formula; symmetry; system; method; remark; formation energy [eV]
WVSe₄; P6̄m2; neutral vanadium antisite on the W site, 24-atom supercell, referenced to the pure elements; PBE+D3(BJ); -; -0.2
GaAl₂As₃; P3m1; neutral As-site vacancy (V_As) (next to 3 Al and 1 Ga), +1% biaxial strain in the (0001) plane (cubic {111}), 54-atom supercell, referenced to the pure elements; WC; doubtful: it includes the strain energy of another functional's geometry; 3.7
spinel CdGa2O4; Fd-3m; neutral Cd vacancy, 28-atom cell, from the pure elements; PBEsol; -; 5.5
ordered Sn₀.₂₅Ge₀.₇₅; P3m1; neutral Sn antisite on the Ge site (Sn_Ge) (site 5 of 6), germanium-rich, 32 atoms/cell; vdW-DF-cx; doubtful: it includes the strain energy of another functional's geometry; -0.1